transition-state theory on r2SCAN+rVV10 run on bare W(110), reaction [C6H5N]H* + HfCp2Cl2 → [C6H5N]Hf(C5H5)2Cl* + HCl (HfCp2Cl2 = dichlorobis(cyclopentadienyl)hafnium) at a full inhibitor layer of aniline (bound by aniline → C6H6N* + ½ H2; 2.0 per nm²), 1.48 nm² cell, gas at 10 Pa (remark: not checked against measurements; from a constrained structure, not a true saddle; with estimated vibrations) finished: base-10 logarithm of the Arrhenius A factor for reaction from the adsorbed precursor state in s⁻¹ at 250 °C = 13.1, lg(k/s⁻¹) for the reaction starting from the adsorbed state, 250 °C = 3.0
transition-state theory on r2SCAN+rVV10 run on methylated amorphous SiO2 with 2.8 Si-CH3/nm² and 1.4 OH/nm² (model of SiOCH), reaction CF3COOH → C2HO2F3(CH3)* (in which the surface's Si-C bond parts, with what it took from the surface in brackets), 1.45 nm² surface unit cell, gas-phase pressure of 10 Pa (remark: this method missed its lab check on sticking probabilities; one patch of a glass that a learned potential made; the slab may have a lower form; with estimated vibrations) finished: base-10 logarithm of the Arrhenius A factor for reaction from the adsorbed precursor state in s⁻¹ at 250 °C = 12.2, lg(k/s⁻¹) for the reaction starting from the adsorbed state, 250 °C = -13.7
transition-state theory on r2SCAN+rVV10 run on amorphous HfO2 surface with an OH density of 6.7 nm⁻², reaction MoCl5 → MoCl4* + Cl* at a full inhibitor layer of aniline (bound by aniline + OH* → C6H6N* + H2O; 4.2 per nm²), less one molecule per cell,, 1.19 nm² surface unit cell, gas-phase pressure of 10 Pa (remark: not checked against measurements; from a constrained structure, not a true saddle; one patch of a glass that a learned potential made; with estimated vibrations) finished: base-10 logarithm of the Arrhenius A factor for reaction from the adsorbed precursor state in s⁻¹ at 400 °C = 13.5, lg(k/s⁻¹) for the reaction starting from the adsorbed state, 400 °C = 8.4
transition-state theory on r2SCAN+rVV10 run on β-phase Si3N4(0001) covered by 6.0 OH and 6.0 NH per nm², reaction N-H* + Mo(NMe2)4 → N-Mo(NMe2)3* + HNMe2 (Mo(NMe2)4 = tetrakis(dimethylamido)molybdenum), 1.50 nm² surface unit cell, gas-phase pressure of 10 Pa (remark: this method missed its lab check on sticking probabilities; a higher saddle may lie on the way; an unconfirmed saddle; its electronic state is in doubt; the slab has a lower form; with estimated vibrations) finished: base-10 logarithm of the Arrhenius A factor for reaction from the adsorbed precursor state in s⁻¹ at 250 °C = 9.9, lg(k/s⁻¹) for the reaction starting from the adsorbed state, 250 °C = -2.5
transition-state theory on r2SCAN+rVV10 run on bare Ru(0001), reaction SiH2(NEt2)2 → SiH2(NEt2)2* (between the inhibitors; SiH2(NEt2)2 = bis(diethylamino)silane) at a full inhibitor layer of (dimethylamino)trimethylsilane (bound by SiMe3(NMe2) → SiC5H14N* + ½ H2; 1.9 per nm²), 1.57 nm² cell, gas at 10 Pa (remark: not checked against measurements; from a constrained structure, not a true saddle; the inhibitors move aside, over an unknown barrier; the top may be a constrained point on the way into the layer; with estimated vibrations) finished: base-10 logarithm of the Arrhenius A factor for reaction from the adsorbed precursor state in s⁻¹ at 250 °C = 12.1, lg(k/s⁻¹) for the reaction starting from the adsorbed state, 250 °C = 5.7
transition-state theory on r2SCAN+rVV10 run on amorphous Al2O3 surface with an OH density of 7.2 nm⁻², reaction Mo(cht)(CO)3 → Mo(cht)(CO)2* + CO (Mo(cht)(CO)3 = tricarbonyl(cycloheptatriene)molybdenum) at a full inhibitor layer of bis(dimethylamino)dimethylsilane (bound by SiMe2(NMe2)2 + H* → SiC4H12N* + C2H7N; 1.8 per nm²), 1.11 nm² surface unit cell, gas-phase pressure of 10 Pa (remark: not checked against measurements; from a constrained structure, not a true saddle; one patch of a glass that a learned potential made; the constraint may raise the top; the slab has a lower form; with estimated vibrations) finished: base-10 logarithm of the Arrhenius A factor for reaction from the adsorbed precursor state in s⁻¹ at 250 °C = 11.8, lg(k/s⁻¹) for the reaction starting from the adsorbed state, 250 °C = -10.7
transition-state theory on r2SCAN+rVV10 run on bare TiN(100) surface, reaction Ru(tmm)(CO)3 → Ru(tmm)(CO)2* + CO* (Ru(tmm)(CO)3 = tricarbonyl(trimethylenemethane)ruthenium) at a full inhibitor layer of 1,2,4-triazole (bound by triazole → C2H2N3* + ½ H2; 5.6 per nm²), 1.78 nm² surface unit cell, gas-phase pressure of 10 Pa (remark: not checked against measurements; from a constrained structure, not a true saddle; with estimated vibrations) finished: base-10 logarithm of the Arrhenius A factor for reaction from the adsorbed precursor state in s⁻¹ at 250 °C = 11.3, lg(k/s⁻¹) for the reaction starting from the adsorbed state, 250 °C = -28.3
transition-state theory on r2SCAN+rVV10 run on clean (111) surface of copper, reaction [C5H4N]* + Hf(NMe2)4 → NMe2* + [C5H4N]Hf(NMe2)3* (Hf(NMe2)4 = tetrakis(dimethylamido)hafnium) at a full inhibitor layer of pyridine (bound by pyridine → C5H4N* + ½ H2; 4.7 per nm²), less one molecule per cell,, 1.48 nm² surface unit cell, gas-phase pressure of 10 Pa (remark: not checked against measurements; from a constrained structure, not a true saddle; with estimated vibrations) finished: base-10 logarithm of the Arrhenius A factor for reaction from the adsorbed precursor state in s⁻¹ at 250 °C = 9.9, lg(k/s⁻¹) for the reaction starting from the adsorbed state, 250 °C = -12.0